| Compound | Space group | System | Method | Remark | Result |
|---|---|---|---|---|---|
| Ba2SrAg3In9 | Fmm2 | - | DFT (r2SCAN) | - | N(E) within ~0.4 eV of E_F 0.411 states/eV per atom |
| Fe14MnCo | I4/mmm, No. 139 | - | DFT (PBEsol) | - | N(E) within ~0.4 eV of E_F 0.982 states/eV per atom; spin polarization around the Fermi energy 32.61 %; maximum atom-resolved spin moment 2.222 Bohr magnetons |
| Ta2WMoSe8 | P-6m2, No. 187 | +1.6% [11-20] uniaxial strain, lateral dimensions fixed | SOGGA | - | N(E) within ~0.4 eV of E_F 0.369 states/eV per atom |
| La8Y2Sb2SeS3 | C2/m, No. 12 | - | DFT (r2SCAN) | - | N(E) within ~0.4 eV of E_F 0.952 states/eV per atom |
| Ba3Cu6SiGe2 | C2/m, No. 12 | - | optB88-vdW | - | N(E) within ~0.4 eV of E_F 0.429 states/eV per atom |
| Ga2Al4N3As3 | P3m1, No. 156 | +1.6% [1-100] uniaxial strain, lateral dimensions fixed | DFT (LDA) | - | N(E) within ~0.4 eV of E_F 0.100 states/eV per atom |
| HfTaNb2S8 | C2/m, No. 12 | - | vdW-DF-C09 | - | N(E) within ~0.4 eV of E_F 0.379 states/eV per atom |
| HfZr6In | Amm2 | - | hybrid DFT (HSE06) | - | N(E) within ~0.4 eV of E_F 0.939 states/eV per atom |
| Cr3WTi2C6 | C2/m, No. 12 | uniaxial strain ∥ [010]: -1.5% | BEEF-vdW | - | N(E) within ~0.4 eV of E_F 0.579 states/eV per atom; spin polarization around the Fermi energy 38.42 %; maximum atom-resolved spin moment 1.699 Bohr magnetons; strain energy per atom 2.368 meV atom⁻¹; σ_uniaxial (tensile > 0) -4.951 GPa |
| LaCu2AsP | Fmm2, No. 42 | - | DFT (PBEsol) | - | N(E) within ~0.4 eV of E_F 0.365 states/eV per atom; energy relative to the Cmcm ordering -0.910 meV atom⁻¹ |
| Zr4HfAlN6 | C2/m, No. 12 | -1% biaxial strain parallel to (001) | r²SCAN+SOC | - | N(E) within ~0.4 eV of E_F 0.255 states/eV per atom |
| Pd4Mg3Al | P4/mmm | P4/mmm order with 33% unlike pairs | TPSS | - | N(E) within ~0.4 eV of E_F 0.371 states/eV per atom |
| TaWS2Te2 | P3m1, No. 156 | - | OFR2 | doubtful: the average over energy may be far from the value at the Fermi level itself, and can even change the other way | N(E) within ~0.4 eV of E_F 0.488 states/eV per atom |
| AgCuAuI2Br2 | Aem2, No. 39 | - | r²SCAN-L | - | N(E) within ~0.4 eV of E_F 0.845 states/eV per atom |
| V2SSe3 | Pmm2, No. 25 | - | vdW-DF-C09 | - | N(E) within ~0.4 eV of E_F 0.479 states/eV per atom; spin polarization around the Fermi energy -23.02 %; maximum atom-resolved spin moment 0.963 Bohr magnetons |
| VGeO4 | Pmmm, No. 47 | - | SOGGA11 | - | N(E) within ~0.4 eV of E_F 0.395 states/eV per atom; spin polarization around the Fermi energy 66.54 %; maximum atom-resolved spin moment 0.981 Bohr magnetons |